Computed values

- amorphous form of InGaZnO4, Zn atom (bonded to 4 O at 1.91 to 2.13 Å), melt-quench model no. 2, without defects: r²SCAN with semicore states (remark: such values missed their lab check; a learned potential made the glass) ⁶⁷Zn C_Q 34.0 MHz